Simulation summary

At the HSE06 level, a Ce<sub>Zn</sub> center in Zn<sub>4</sub>SeS<sub>3</sub> (space group #215) (ordered phase of the alloy) (remark: this charge state isn't settled) shows a distance from the Ce atom to its nearest neighbour, S (charge +1) of 2.67 Å and a displacement of the Ce atom from the lattice site (charge +1) of 0.24 Å.